We ran r2SCAN+rVV10 on the reaction Al-O + H2O → Al-OH + H-O of one molecule with one Al-O bond in glassy Al3O3N (at one 1.74 Å bond picked for a low transition state, with the attacked Al bonded to 3 O and 1 N, and the leaving O to 3 Al at angles of 117° and 126° to the bond, at the transition state) (remark: a learned potential made the glass; other bonds change too; the attacked bond doesn't fully break) and found that its imaginary wavenumber with the rest of the glass held still is 244 cm-1, its distance from the attacked Al to the leaving O is 1.86 Å, its distance from the attacked Al to the molecule's O is 2.10 Å, its distance from the molecule's O to the transferred H is 1.18 Å and its distance from the leaving O to the transferred H is 1.21 Å.
We ran r2SCAN (VASP) on Te on As's site at the antiphase boundary on (110) in GaAs (F-43m) (after sliding sideways from the ideal structure, charge +1) and found that its Bader charge of Te (on the site nearest the fault plane) is -0.3 e, its shortest Te-As distance (on the site nearest the fault plane) is 2.625 Å, its displacement of Te off its site (on the site nearest the fault plane) is 0.02 Å, its Bader charge of Te (far from the fault) is -0.5 e, its shortest Te-Ga distance (far from the fault) is 2.682 Å and its displacement of Te off its site (far from the fault) is 0.00 Å.
When Pt migration by the vacancy mechanism in Ni (Fm-3m) (path: the lowest for long-range travel, on Ni's site, paired with a vacancy of Ni) is calculated with GGA-PBEsol (remark: a rival form or path lies close; the same calculation in RPBE missed its lab check), the lowest principal value of the saddle's elastic dipole less the ground state's orientation average (positive if it expands the crystal) is -4.3 eV, the middle principal value of the saddle's elastic dipole less the ground state's orientation average (positive if it expands the crystal) is 0.3 eV and the highest principal value of the saddle's elastic dipole less the ground state's orientation average (positive if it expands the crystal) is 8.4 eV.
We ran scalar-relativistic r2SCAN on an isolated Cr⁰–Re⁰ atom pair (lowest-energy electronic state found) and found that its highest occupied orbital energy (1.3 Å apart) is -3.44 eV, its highest occupied orbital energy (1.4 Å apart) is -3.53 eV, its highest occupied orbital energy (1.5 Å apart) is -3.61 eV, its highest occupied orbital energy (1.6 Å apart) is -2.52 eV, its highest occupied orbital energy (1.8 Å apart) is -3.75 eV and its highest occupied orbital energy (2 Å apart) is -3.79 eV.
When AlMe3 adsorbed on amorphous Al2O3 with 7.2 OH per nm² (coverage 0.90 per nm², intact) is calculated with ωB97M-V//r2SCAN+rVV10 (remark: not checked against measurements; one small patch, and a learned potential made the glass; the surface is metastable, as it has a lower form; at best metastable, as a reacted form is lower in r2SCAN+rVV10; a bond of the surface opens), the adsorption energy (against half a free Al2Me6 molecule) is -1.41 eV.
When an isolated Fe⁰–Cu⁰ atom pair (head-on impact, CM-frame energies, lowest electronic state obtained) is calculated with scalar-relativistic Hartree-Fock (remark: not checked against measurements), the distance of closest approach (at 3 eV) is 1.818 Å, the distance of closest approach (at 10 eV) is 1.506 Å, the distance of closest approach (at 30 eV) is 1.238 Å, the distance of closest approach (at 100 eV) is 0.960 Å, the distance of closest approach (at 300 eV) is 0.728 Å and the distance of closest approach (at 1000 eV) is 0.525 Å.
When Hf-doped rutile TiO2 (6 Hf replacing Ti in 8 formula units) (one quasirandom arrangement, vanishing stress tensor, sp. gr. Cm, ideal rutile crystal axes labeled so that a ≤ b) is calculated with PBEsol on r2SCAN+rVV10 geometries (remark: not checked against measurements), the mean Born effective charge of O along a is -2.73 e, the mean Born effective charge of O along b is -2.73 e and the mean Born effective charge of O along c is -3.25 e.
When the [MoO2(C6H7O7)(OH)] species in an aqueous medium (octahedral, singlet, ligand bound by 1 alcohol O and 2 carboxyl O, protonated at carboxyl O ×3; ligand, in any protonation state: citrate) is calculated with B3LYP-D4/C-PCM with 12 explicit outer waters, the mean bond length from Mo to the ligand's alcohol O is 1.939 Å, the mean bond length from Mo to the ligand's carboxyl O is 2.351 Å, the mean bond length from Mo to oxo is 1.712 Å, the mean bond length from Mo to hydroxide is 1.910 Å, the number of hydrogen bonds donated to the outer waters is 4 and the number of hydrogen bonds accepted from the outer waters is 7.
When an O atom (bonded to 1 In, 1 Ga and 2 Zn; 2.61 Å from the defect) at an O vacancy holding one H (charge +1; as H on metal; the missing O was bonded to 1 In, 2 Ga and 1 Zn; nearest metals Ga at 1.8 Å, Zn at 1.9 Å, In at 2.6 Å, Ga at 2.9 Å and Ga at 3.3 Å) in amorphous In-Ga-Zn oxide (In:Ga:Zn = 1:3:6) is calculated with LAK on r2SCAN geometries (remark: such values missed their lab check; a learned potential made the glass; includes a lasting rearrangement of the glass), the quadrupole coupling C_Q of ¹⁷O is 4.82 MHz.
We ran PBE0-D3(BJ)//ωB97X-D3(BJ) on the gas-phase dissociative ionization e⁻ + GaMe2(SiMe3) → GaMe2⁺ + SiMe3 + 2 e⁻ (remark: not checked against measurements) and found that its thermochemical threshold energy at 0 K is 8.75 eV.
We ran HSE06-D3//r2SCAN+rVV10 on H2S adsorbed on Cl-terminated Ge(100)-(2×1) with one Cl per dimer atom (intact molecule, surface coverage 0.78 nm^-2) (remark: not checked against measurements) and found that its adsorption energy (negative if bound) is -0.19 eV.
When a surface Cu atom (bonded to 9 Cu, and to Sb of the adsorbate; level with the adsorbate-free surface's top heavy atom; one of 3 alike) beside intact adsorbed SbMe3 on clean (111) surface of copper (surface coverage 1.14 nm⁻²) is calculated with r2SCAN on r2SCAN+rVV10 geometries, the Bader charge of Cu (ground state) is -0.04 e and the Bader charge of Cu (with the core hole, counting its charge) is 0.46 e.